First-principles data

BaSr<sub>2</sub>CaS<sub>4</sub> [P2/m] was studied in r2SCAN+rVV10, where its band-gap shift per unit pressure equals -39.5 meV/GPa, its calculated V(dE_g/dV) equals 2.12 eV, its calculated hydrostatic deformation potential of the lowest direct gap (dE/d ln V) equals 2.12 eV and its hydrostatic bulk modulus equals 53.6 GPa.